DFT results

crystal & symmetry & system & theory & remark & result \\
\hline
dissociation of adsorbed MoO$_2$Br$_2$ into adsorbed MoOBr$_2$ and O on Cl-covered, Si-terminated tetragonal MoSi$_2$(112) (8.1 Cl nm⁻²) & - & 1.24 nm² cell & harmonic transition-state theory on rev-vdW-DF2 & this method missed its lab check on clean surfaces' barriers; the layer has a lower arrangement that the search missed; the surface itself rearranges; the layer rearranges into a higher form than its reference, and a lower one may exist; may include a further rebuilding of the surface; any barrier to entering the layer is left out; may be too fast, as any rise to the separated fragments isn't counted & log10 of the reaction probability per collision from the gas (300 °C, if the layer doesn't block it) -0.9 \\
pristine ruthenium (0001) substrate & - & Cl atom (in Cl4W; bonded to W, and to Ru of the surface; one of 3 alike) of reacted WCl6 (split into Cl4W (on Ru) and 2 × Cl (on Ru)), coverage 0.99 per nm² & RPBE ΔSCF on r2SCAN+rVV10 geometries & not checked against measurements; other products may be lower & core-level Cl 2p3/2 binding-energy shift (relative to Cl bonded to W in gaseous WCl6, after adding the adsorbate-free surface's work function) -1.83 eV \\
CCCHCO* → CCHCC* + O* on Ir(100) & - & - & optB88-vdW//rev-vdW-DF2 & the same calculation in rev-vdW-DF2 missed its lab check & activation barrier from the adsorbed reactant 1.23 eV \\
Ge(111), with one H on each top Ge atom & - & gain peak (mostly the antisymmetric deformation of CH3 bonded to N; the lower in wavenumber of 2 such) in the infrared difference spectrum (after less before, reacting groups only, field normal to the surface, 20 cm-1 line width) of the step Ge-H* + Hf(NMe2)4 → Ge-Hf(NMe2)3* + HNMe2, 1.2 nm² cell & r2SCAN+rVV10 & not checked against measurements; the product may have lower forms & infrared intensity gained (per cell, as that of one line of the same height) 11 km/mol \\
Si0.5Ge0.5(100)-(2×1), with one Cl on each dimer atom & - & etch step (*Si)GeCl3 + *Si-Cl → *Si-*Si + GeCl4(g), where the two that stay were already bonded before the step (GeCl4 leaving, with a neighbour's Cl; once the site has reacted with 2 HCl), at the Ge that starts bonded to Cl at 2.15, Cl at 2.15, Cl at 2.15 and Si at 2.43 Å, whose 2.43 Å bond breaks, 1.22 nm² cell & r2SCAN+rVV10 & includes the strain of a crowded layer; one random arrangement of the alloy & Ge-Cl distance at the transition state (a bond that the reaction forms) 2.41 Å; Si-Cl distance at the transition state (a bond that the reaction breaks) 2.24 Å; Ge-Si distance at the transition state (a bond that the reaction breaks) 4.09 Å \\
interstitial oxygen near the interface between amorphous Hf$_{0.5}$Zr$_{0.5}$O$_2$ and the underlying amorphous SiO$_2$ & - & 4.0 Å into the amorphous Hf0.5Zr0.5O2 from interface 1, bonded to 3 Hf + 1 O at charge +2, bonded to 1 Hf + 1 Si at charge -2 & HSE06 hybrid DFT & one site in one model; the glass itself may hold the carrier; includes a wider rearrangement of the stack; the defect moves or rebonds away from this site; not converged with the cell's size; this method missed its lab check & transition level above valence band of amorphous Hf0.5Zr0.5O2 (+2/0) 0.40 eV; transition level below conduction band of amorphous Hf0.5Zr0.5O2 (+2/0) 4.91 eV; transition level above valence band of amorphous SiO2 (+2/0) 1.16 eV; transition level below conduction band of amorphous SiO2 (+2/0) 6.32 eV \\
bixbyite In2O3 & Ia-3 & Zn on In's site next to Zn on In's site, charge 0, on the In site with 6 O at 2.13 to 2.23 Å, atom: O with 1 O at 1.52 Å, 1 Zn at 2.06 Å and 2 In at 2.43 to 2.45 Å, 2.1 Å from the defect & r2SCAN ΔSCF & such values missed their lab check; less sure, as charge may have moved towards the hole & core-level O 1s binding-energy shift (relative to the perfect crystal) 2.02 eV; final-state (screening) part of the O 1s shift (relative to the perfect crystal) 0.09 eV \\
a single Au adatom on Al(111) under 3% of biaxial tension & - & - & transition-state theory on PBEsol with r2SCAN+rVV10's prefactor & not checked against measurements; only a scale, as the barrier is under 3 kT & rate per path of hopping in the easiest direction (25 °C) 1.3e+11 s⁻¹; rate per path of hopping in the easiest direction (100 °C) 2.2e+11 s⁻¹; rate per path of hopping in the easiest direction (250 °C) 3.8e+11 s⁻¹; rate per path of hopping in the easiest direction (400 °C) 5.2e+11 s⁻¹ \\
Ga$_2$O$_3$ with an amorphous structure & - & O atom (of a hydroxyl; neighbours Ga at 1.88 Å (which has 4 O), Ga at 1.94 Å (5 O); H at 0.976 Å; 0.98 Å from the defect) at interstitial H (charge +1; as a hydroxyl; nearest metals Ga at 2.5 Å, Ga at 2.5 Å, Ga at 2.8 Å, Ga at 2.9 Å and Ga at 3.2 Å), 1 eV broadening, energy scale calibrated to ZnO's measured peak & r2SCAN with a full core hole & such values missed their lab check; a learned potential made the glass; includes a lasting rearrangement of the glass & onset of the O K-edge absorption (where the cross-section reaches 0.25 Mb) 534.32 eV; centroid of the O K-edge absorption (over 528 to 548 eV) 539.62 eV; peak energy of the O K-edge absorption (1st of 2 peaks) 536.4 eV; peak energy of the O K-edge absorption (2nd of 2 peaks) 538.4 eV \\
amorphous InGaO_x (In/Ga = 3/1) & - & O atom (bonded to 3 In and 1 Ga at 1.93 to 2.24 Å), defect-free, quenched sample 5 & r2SCAN with semicore states & such values missed their lab check; a learned potential made the glass & quadrupole coupling C_Q of ¹⁷O 2.43 MHz \\
a-HfO$_2$ terminated by OH at an areal density of 6.7 nm⁻² & - & band of the bend of OH bonded to two Hf (mixed with the symmetric Hf-O stretch of OH bonded to two Hf; the 6th highest in wavenumber of 6 such; 2 modes per cell), 1.2 nm² cell & DFT (PBEsol) & not checked against measurements; one small patch, and a learned potential made the glass; less sure, as it couples to atoms that were held; rough, from few k-points & infrared intensity (per cell, summed over both in-plane directions) 68 km/mol \\
amorphous InZnO_x (In/Zn = 1/2) & - & In atom (bonded to 5 O; 3.65 Å from the defect) at an O vacancy holding one H (charge +1; as H on metal; the missing O was bonded to 2 In and 2 Zn; nearest metals Zn at 2.0 Å, In at 2.1 Å, Zn at 2.1 Å, In at 2.5 Å and Zn at 2.9 Å) & HSE06 on r2SCAN geometries & such values missed their lab check, which had only other elements; a learned potential made the glass; the sign means little, as η is near 1 & quadrupole coupling C_Q of ¹¹⁵In -113 MHz \\
non-crystalline SiO$_2$ carrying 4.1 Si-CH$_3$ terminations per nm² of surface & - & O atom (in a molecule with no bond to the surface; bonded to C and Si; one of 3 alike) of intact adsorbed (3-aminopropyl)triethoxysilane, coverage 0.69 per nm² & r2SCAN ΔSCF on r2SCAN+rVV10 geometries & not checked against measurements; one small patch, and a learned potential made the glass & core-level O 1s binding-energy shift (relative to O bonded to C and Si in gaseous APTES) -0.37 eV; initial-state part of the O 1s shift (relative to O bonded to C and Si in gaseous APTES) 0.22 eV \\
pristine TiN(100) & - & Ta atom (bonded to 5 F, and to N of the surface) of intact adsorbed TaF5, coverage 0.86 per nm² & r2SCAN ΔSCF on r2SCAN+rVV10 geometries & its lab check passed, but had no case like this; its calibration, in a metal, may not carry over; less sure for a transition metal in a compound & core-level Ta 4f7/2 binding energy (from the Fermi level, calibrated to one measured line) 25.75 eV \\
homogeneous gas reaction HfI$_4$ + SiHCl → Hf(SiHClI)I$_3$ (bond insertion) & - & - & ωB97X-D3(BJ) & the bond is only partly broken in the product & Hf-I distance (broken bond, in the product) 2.84 Å; Hf-I Mayer bond order (broken bond, in the product) 0.66; Hf-Si distance (new bond in the product) 2.67 Å; Hf-Si Mayer bond order (new bond in the product) 0.70; Si-I distance (new bond in the product) 2.57 Å; Si-I Mayer bond order (new bond in the product) 0.80 \\
hydroxylated m-ZrO$_2$(-111) at a bridging OH coverage of 4.5 nm⁻² & - & C atom (bonded to 2 O, and to O and Zr of the surface) of intact adsorbed CO2, coverage 0.75 per nm² & r2SCAN ΔSCF on r2SCAN+rVV10 geometries & not checked against measurements; a bond of the surface opens & initial-state part of the C 1s shift (relative to C bonded to 2 O in gaseous CO2) -0.30 eV \\
Pmc2₁ MgZnO$_2$ with an Sb-for-Zn substitution level of 3.12% (6.6×10²⁰ cm⁻³) & - & ordered alloy, periodic array of neutral dopants, at the undoped r2SCAN lattice, site symmetry m, no spin-orbit coupling & TASK on r2SCAN geometries & not checked against measurements; another form is close in energy, and other methods may prefer it & shift of the valence band edge on doping (aligned at the host's cores) -0.015 eV; spectral weight kept by the valence band edge 94 %; share of the valence band edge on Sb 0.0 %; shift of the conduction band edge on doping (aligned at the host's cores) 0.134 eV; spectral weight kept by the conduction band edge 88 %; share of the conduction band edge on Sb 3.4 % \\
amorphous Ga-Zn oxide (Ga:Zn = 5:1) & - & O vacancy holding one H (charge 0; as H on metal; the missing O was bonded to 3 Ga and 1 Zn; nearest metals Ga at 1.6 Å, Ga at 1.9 Å, Ga at 2.0 Å, Zn at 2.6 Å and Ga at 3.5 Å) & HSE06 hybrid DFT & not checked against measurements; a learned potential made the glass & energy relative to the mean of the two neighbouring charge states (positive if this form is never stable) 0.66 eV \\
vacancy on the Si site near the Al$_2$O$_3$-on-4H-SiC(0001) interface & - & 3.3 Å into the 4H-SiC from interface 1, the Si face, (0001), of 4H-SiC against Al2O3, at a site bonded to 4 C & r2SCAN meta-GGA & one site in one model; the same calculation in HSE06 missed its lab check & transition level above valence band of 4H-SiC (-1/-2) 1.85 eV; transition level above valence band of 4H-SiC (-2/-3) 2.38 eV \\
amorphous InGaZnO_x (In/Ga/Zn molar ratio 1/3/6) & - & Ga atom (bonded to 4 O; 3.22 Å from the defect) at interstitial H (charge +1; as a hydroxyl; nearest metals Zn at 2.3 Å, Zn at 2.4 Å, Zn at 2.5 Å, Ga at 2.8 Å and Zn at 2.8 Å) & r2SCAN meta-GGA & not checked against measurements; a learned potential made the glass; without the cell's charged background, about 0.2 eV higher per unit of positive charge; with the core hole its sign may differ & initial-state Ga 1s binding-energy shift (relative to its element's mean in the defect-free film) 0.14 eV; initial-state Ga 1s binding-energy shift (relative to the same atom without the defect) 0.13 eV \\
beta-Si3N4 & P63/m & C on Si's site next to Ti on Si's site, charge 0, atom: Ti with 4 N at 1.88 to 1.92 Å, part of the defect & r2SCAN ΔSCF & such values missed their lab check, which had only other elements & core-level Ti 2p binding-energy shift (relative to Ti on Si's site at charge 0) -0.01 eV; initial-state part of the Ti 2p shift (relative to Ti on Si's site at charge 0) 0.07 eV; final-state (screening) part of the Ti 2p shift (relative to Ti on Si's site at charge 0) -0.08 eV \\
the aqueous cleavage of the Si-O bond of Si(OSiH3)(OH)2-OH (a cluster model of SiO2) by water & - & 3 further explicit waters, in pure water, associative path & LC-ωPBE-D3(BJ)/SMD//B3LYP-D4 & this method missed its lab check & Gibbs energy of the product complex relative to the separated reactants (25 °C) 10.8 kJ/mol \\
C_O-H complex near the a-HfO$_2$/a-In$_3$GaZn$_2$O$_8$ interface & - & 2.5 Å into the amorphous In3GaZn2O8 from interface 1 & HISS & one site in one model; includes a wider rearrangement of the stack; its depth differs with its charge; the passivant doesn't stay bonded at the defect; not checked against measurements & passivation reaction energy (negative if exothermic) exchanging atoms with H2 molecules (Fermi level at mid-gap of amorphous In3GaZn2O8) -0.40 eV \\
[B(H$_2$PO$_4$)(OH)$_2$](aq) + H$_3$PO$_4$ ⇌ [B(H$_2$PO$_4$)$_2$(OH)(H$_2$O)](aq) & - & ligand, in any protonation state: phosphate & ωB97M-V/SMD//B3LYP-D4 with no outer waters & not checked against measurements, and ωB97M-V/SMD's mean absolute error on binding constants is 9.3 log units & log10 of the equilibrium constant at 25 °C -1.6; standard Gibbs energy of reaction at 25 °C 9.4 kJ/mol \\